First-principles data

At the r2SCAN meta-GGA level, the (11-20) surface of Mn3FeSi4 [R3] shows a surface energy γ of 1.78 J/m².
At the G0W0 from r2SCAN (with r2SCAN's spin-orbit coupling added) level, K2CaBr4 [Pbam, orthorhombic] shows a computed lowest direct energy gap at the G0W0 level including spin–orbit interaction of 7.14 eV and a computed G₀W₀+SOC gap difference E_g(direct) − E_g(fundamental) of 0.00 eV.